DFT results

Formula	System	Functional	Remark	Result
amorphous InGaZnO<sub>4</sub> quenched at 3 K/ps	O atom (bonded to 1 In and 2 Ga; 2.89 Å from the defect) at an O vacancy holding one H (charge -1; as H on metal; the missing O was bonded to 1 In, 1 Ga and 2 Zn; nearest metals Ga at 1.2 Å, Ga at 1.7 Å, Ga at 2.8 Å, Zn at 3.0 Å and In at 3.3 Å)	DFT (r2SCAN)	such values missed their lab check; a learned potential made the glass; it may ionize in a larger cell; metals trap two of the electrons, and in HSE06 such forms are almost never as stable as charge +1	C_Q (e²qQ/h) of ¹⁷O 5.66 MHz; asymmetry η<sub>Q</sub> of the quadrupole coupling tensor 0.23
amorphous In-Ga-Zn oxide (In:Ga:Zn = 2:3:1)	O atom (bonded to 3 Ga; 3.78 Å from the defect) at interstitial H (charge +1; as a hydroxyl; nearest metals Ga at 2.4 Å, In at 2.6 Å, In at 2.9 Å, Zn at 3.0 Å and Ga at 3.1 Å)	DFT (r2SCAN)	such values missed their lab check; a learned potential made the glass; includes a lasting rearrangement of the glass	C_Q (e²qQ/h) of ¹⁷O 5.85 MHz; asymmetry η<sub>Q</sub> of the quadrupole coupling tensor 0.42
a-In–Ga–Zn–O with cation ratio In:Ga:Zn = 4:2:3	O atom (bonded to 1 In and 3 Zn at 1.89 to 2.14 Å), quenched structure 4, no defects	LAK on r²SCAN geometries	such values missed their lab check; a learned potential made the glass	C_Q (e²qQ/h) of ¹⁷O -1.83 MHz
amorphous oxide of In and Zn in the atomic ratio 2:1	O atom (bonded to 4 In at 2.12 to 2.24 Å), quenched structure 2, no defects	HSE06 on r²SCAN geometries	such values missed their lab check; a learned potential made the glass	C_Q (e²qQ/h) of ¹⁷O -1.80 MHz
amorphous In<sub>2</sub>O<sub>3</sub>	O atom (bonded to 4 In at 2.18 to 2.26 Å), quenched structure 1, no defects	r²SCAN with semicore states	such values missed their lab check; a learned potential made the glass; the sign means little, as η is near 1	C_Q (e²qQ/h) of ¹⁷O 1.75 MHz
amorphous Ga<sub>2</sub>O<sub>3</sub>	O atom (bonded to 3 Ga; 3.41 Å from the defect) at an O vacancy holding two H (charge +2; as one H on metal and a hydroxyl; the missing O was bonded to 3 Ga; nearest metals Ga at 1.8 Å, Ga at 1.8 Å, Ga at 2.6 Å, Ga at 3.1 Å and Ga at 3.5 Å)	LAK on r²SCAN geometries	such values missed their lab check; a learned potential made the glass	C_Q (e²qQ/h) of ¹⁷O 4.81 MHz
amorphous In-Ga-Zn oxide (In:Ga:Zn = 1:1:4)	O atom (bonded to 4 Zn at 1.93 to 2.13 Å), defect-free, quenched sample 2	DFT (r2SCAN)	such values missed their lab check; a learned potential made the glass	C_Q (e²qQ/h) of ¹⁷O -2.13 MHz; asymmetry η<sub>Q</sub> of the quadrupole coupling tensor 0.79
amorphous oxide of In and Ga in the atomic ratio 1:2	O atom (bonded to 3 Ga at 1.85 to 1.96 Å), quenched structure 2, no defects	LAK on r²SCAN geometries	such values missed their lab check; a learned potential made the glass	C_Q (e²qQ/h) of ¹⁷O 4.62 MHz
amorphous oxide of Ga and Zn in the atomic ratio 1:5	O atom (bonded to 1 Ga and 2 Zn; 3.77 Å from the defect) at interstitial H (charge +1; as a hydroxyl; nearest metals Zn at 2.4 Å, Zn at 2.6 Å, Zn at 2.6 Å, Zn at 3.0 Å and Ga at 3.0 Å)	LAK on r²SCAN geometries	such values missed their lab check; a learned potential made the glass	C_Q (e²qQ/h) of ¹⁷O 3.69 MHz
a-In–Ga–Zn–O with cation ratio In:Ga:Zn = 2:1:2	O atom (bonded to 2 In and 2 Ga; 2.83 Å from the defect) at an O vacancy holding two H (charge 0; as two H on metals; the missing O was bonded to 1 In, 1 Ga and 2 Zn; nearest metals Zn at 2.0 Å, Zn at 2.0 Å, Ga at 2.5 Å, In at 2.8 Å and Zn at 3.1 Å)	HSE06 on r²SCAN geometries	such values missed their lab check; a learned potential made the glass; includes a lasting rearrangement of the glass	C_Q (e²qQ/h) of ¹⁷O -2.56 MHz
a-In–Ga–Zn–O with cation ratio In:Ga:Zn = 1:4:1	O atom (bonded to 2 Ga and 1 Zn at 1.81 to 1.99 Å), quenched structure 1, no defects	HSE06 on r²SCAN geometries	such values missed their lab check; a learned potential made the glass	C_Q (e²qQ/h) of ¹⁷O 5.24 MHz
amorphous In-Ga-Zn oxide (In:Ga:Zn = 2:2:1)	O atom (bonded to 2 In, 1 Ga and 1 Zn at 1.93 to 2.15 Å), defect-free, quenched sample 3	HSE06 on r²SCAN geometries	such values missed their lab check; a learned potential made the glass	C_Q (e²qQ/h) of ¹⁷O 2.82 MHz
a-In–Ga–Zn–O with cation ratio In:Ga:Zn = 1:2:1	O atom (bonded to 1 In and 2 Ga at 1.85 to 2.14 Å), quenched structure 1, no defects	LAK on r²SCAN geometries	such values missed their lab check; a learned potential made the glass	C_Q (e²qQ/h) of ¹⁷O 5.66 MHz
a-In–Ga–Zn–O with cation ratio In:Ga:Zn = 1:3:2	O atom (bonded to 1 In, 1 Ga and 2 Zn; 3.19 Å from the defect) at interstitial H (charge +1; as a hydroxyl; nearest metals Zn at 2.4 Å, In at 2.5 Å, In at 2.8 Å, Ga at 2.9 Å and Zn at 2.9 Å)	DFT (r2SCAN)	such values missed their lab check; a learned potential made the glass; the sign means little, as η is near 1	C_Q (e²qQ/h) of ¹⁷O -1.95 MHz; asymmetry η<sub>Q</sub> of the quadrupole coupling tensor 0.92
amorphous In-Ga oxide (In:Ga = 3:1)	O atom (bonded to 3 In; 2.41 Å from the defect) at interstitial H (charge -1; as a hydroxyl; nearest metals In at 2.7 Å, In at 2.7 Å, In at 2.7 Å, In at 2.8 Å and In at 2.9 Å)	HSE06 on r²SCAN geometries	such values missed their lab check; a learned potential made the glass; it may ionize in a larger cell; metals trap two of the electrons, and in HSE06 such forms are almost never as stable as charge +1	C_Q (e²qQ/h) of ¹⁷O 5.09 MHz
a-In–Ga–Zn–O with cation ratio In:Ga:Zn = 3:1:2	O atom (bonded to 1 In, 1 Ga and 2 Zn at 1.87 to 2.20 Å) (the higher in coupling of 2 such), quenched structure 6, no defects	HSE06 on r²SCAN geometries	such values missed their lab check; a learned potential made the glass	C_Q (e²qQ/h) of ¹⁷O 2.06 MHz